At the r2SCAN level, interstitial Au (Auᵢ) diffusion in zincblende GaP (F-43m, #216) (path: the lowest for long-range travel, charge -1) (remark: a rival form or path lies close; it may have changed its form; not checked against measurements) shows a migration energy at -2% biaxial strain in the (001) plane for the most favorable orientation of 1.075 eV.